formula & symmetry & theory & remark & m$_{e}$* [m₀] \\
\hline
GaWO₄F & P4/nmm & EV93 & - & 1.44 \\
monoclinic SrH$_{2}$PbO$_{2}$Cl$_{2}$ & Cm & PBEsol+D3(BJ) & - & 0.67 \\
cubic ordered MgTe$_{0.75}$S$_{0.25}$ & P-43m & AM05 & - & 0.21 \\
Ag2Li2SrP2 & R-3m & PBEsol+D3(BJ) & doubtful: the gap is so narrow that the bands may be inverted & 0.32 \\
cubic Cs$_{2}$PdH$_{6}$ & Fm-3m & r2SCAN+D3(BJ)-ATM & - & 0.95 \\
monoclinic ordered Cd$_{0.25}$Zn$_{0.5}$Hg$_{0.25}$Se$_{0.75}$Te$_{0.25}$ & Cm & DFT (r2SCAN) & - & 0.06 \\
monoclinic CsAgO$_{2}$ & C2/c & r2SCAN+D3(BJ) & doubtful & 2.33 \\
tetragonal KCd$_{2}$AlS$_{4}$ & I-42m & DFT-PBEsol & - & 0.18 \\
triclinic ordered InAl$_{0.5}$Ga$_{0.5}$S$_{3}$ & P1 & PBEsol+D3(BJ) & - & 0.23 \\
orthorhombic SrYAgS$_{2}$Se & Cmcm & LMBJ & - & 0.91 \\
rhombohedral B$_{3}$N$_{2}$As & R32 & rev-vdW-DF2 & - & 0.89 \\
Ti3Pt3Ge2Si & I-4m2 & DFT-PBEsol & doubtful & 0.53 \\
orthorhombic Hf$_{2}$Ti$_{2}$N$_{4}$SO & Amm2 & HISS+SOC & doubtful & 0.39 \\
Sr2ZrTiO6 & C2/m & DFT (r2SCAN) & - & 0.75 \\
triclinic RbMgAsBr$_{3}$Cl$_{3}$ & P1 & DFT (LDA) & - & 1.00 \\
orthorhombic ordered Hg$_{0.4}$Zn$_{0.6}$S$_{0.4}$Te$_{0.6}$ & Imm2 & HSE12+SOC & - & 0.10 \\